Computed values

| crystal | space group | theory | result |
|---|---|---|---|
| MgRh₂SnO₆ | R3 | DFT (r2SCAN) | computed direct band gap 1.60 eV; computed E_gap with SO coupling 1.53 eV |
| Li4AsF | Cmc21 | DFT (r2SCAN) | computed direct band gap 2.53 eV |
| K₂HgTiO₄ | C2 | DFT (r2SCAN) | computed direct band gap 3.54 eV; computed E_gap with SO coupling 2.84 eV |
| MnFeSi₂O₆ | C2/c | hybrid DFT (HSE06) | computed direct band gap 3.80 eV |
| Ca₃Ti₂Si₄O₁₄ | C2/c | hybrid DFT (HSE06) | computed direct band gap 2.57 eV |
| KGeNbO₅ | C2/c | hybrid DFT (HSE06) | computed direct band gap 4.48 eV; computed E_gap with SO coupling 4.39 eV |
| NaNiCo3O8 | C2/m | hybrid DFT (HSE06) | computed direct band gap 2.67 eV |
| C₃H₉AlCl₂OSi | P2₁/c | hybrid DFT (HSE06) | computed direct band gap 6.93 eV; computed E_gap with SO coupling 6.93 eV |